DFT results

According to r²SCAN with semicore states, an In atom (bonded to 5 O at 2.08 to 2.20 Å) in a-InGaZnO (In:Ga:Zn = 1:4:1) (defect-free, melt-quenched sample 6) (remark: such values missed their lab check, which had only other elements; a learned potential made the glass; the sign means little, as η is near 1) has a QCC C_Q for In-115 of 175 MHz.